Formula & Case & Method & Remark & Result \\
\hline
transition state of the gas-phase abstraction Ru(EtCp)2 + OH → Ru(cyclo[C(CHCH3)CHCHCHCH])(EtCp) + H2O & doublet reaction channel & ωB97X-D3(BJ) & - & imag. freq. (abs. value) 598 1/cm; Σq_Hirshfeld (atoms of reactant 1) 0.12 e; net spin population (α − β) on the first reactant moiety 0.32 \\
Mo(110) with one atom added on the surface & reaction Mo(CO)* + CO(g) → Mo(CO)2* at the added Mo atom (originally bonded to 4 Mo), in-plane supercell area: 1.75 nm2 & RPBE//r2SCAN+rVV10 & not checked against measurements; a state may be metastable & reaction energy of the ligand's uptake -1.80 eV \\
initially bare ZrO$_{2}$($\bar{1}$11) (monoclinic phase) + 10.5 HCl/nm² adsorbed & in-plane supercell area: 1.33 nm2 & HSE06//r2SCAN+rVV10 & a rebuilt layer, which a real surface needn't reach & E$_{vac}$(modified) − E$_{vac}$(unmodified), each relative to the potential deep in the slab 0.64 eV \\
P–Hf pair (neutral atoms, isolated) & in the lowest electronic state located & scalar-relativistic r2SCAN & - & HOMO energy at 2 Å -4.91 eV \\